First-principles data

wet-etch step in which aqueous HF2⁻ breaks the Si-Ge bond of the SiGe cluster model Si(GeH3)(OH)2-GeH3, 6 additional explicit H₂O, etchant at 1 mol L⁻¹, associative reaction path | ωB97M-V/C-PCM//B3LYP-D4 (remark: this method missed its lab check) | G(reactant complex) − G(separated reactants) at 25 °C: 20.3 kJ/mol | free energy of the Si–F bond-forming transition state TS1 relative to the isolated reactants at 25 °C: 45.2 kJ/mol | relative Gibbs energy of intermediate 1 (adduct, 25 °C, separated reactants = 0): 20.6 kJ/mol | G_rel(TS2) at 25 °C (Si–Ge bond rupture, isolated reactants = 0): 34.3 kJ/mol | ΔG(IM2) relative to isolated reactants (bond cleaved, new group on central atom, T = 25 °C): 9.1 kJ/mol | ΔG(TS3, H transfer) vs. separated reactants at 25 °C: 17.0 kJ/mol
BAs (boron arsenide) (space group No. 216), tensile loading in the [211] direction, uniaxial stress state | DFT-PBEsol (remark: not checked against measurements) | engineering strain corresponding to the ideal tensile strength: 17.5 %